DFT results

Q: What does r²SCAN give for BaCu2SnSe4 (barium copper tin selenide) (space group Ama2)?
A: The least direct gap in r2SCAN, from whose bands the model starts is 0.85 eV.
Experimentally, it has a band gap of 1.72 eV (orthorhombic).

Q: What does r2SCAN, for the best-conducting or the mean polarisation give for ThNiSi2 (thorium nickel silicide) (space group Cmcm)?
A: The energy of the lowest plasmon for the best-conducting or the mean polarisation is 16.55 eV.